{"compound": "monoclinic ZrAuZn11", "space_group": "C2/m", "method": "r2SCAN meta-GGA", "density of states at the Fermi level [per eV per atom]": 0.21}
{"compound": "orthorhombic Sr5Sn2Bi2", "space_group": "Cmce", "method": "r2SCAN+rVV10", "density of states at the Fermi level [per eV per atom]": 0.18}
{"compound": "Y3MgRh4", "space_group": "R-3m", "method": "r2SCAN meta-GGA", "density of states at the Fermi level [per eV per atom]": 0.34}
{"compound": "orthorhombic Y2GeP", "space_group": "Cmcm", "method": "r2SCAN meta-GGA", "density of states at the Fermi level [per eV per atom]": 0.32}
{"compound": "hexagonal YRh2Ir3", "space_group": "P6/mmm", "method": "r2SCAN meta-GGA", "density of states at the Fermi level [per eV per atom]": 1.06}
{"compound": "tetragonal Y2PS", "space_group": "P4/mmm", "method": "r2SCAN meta-GGA", "density of states at the Fermi level [per eV per atom]": 0.29}
{"compound": "CoNiCuAl", "space_group": "F-43m", "method": "r2SCAN meta-GGA", "density of states at the Fermi level [per eV per atom]": 0.39}
{"compound": "tetragonal Ac2Sc2Ge2C", "space_group": "I4/mmm", "method": "r2SCAN meta-GGA", "density of states at the Fermi level [per eV per atom]": 0.072}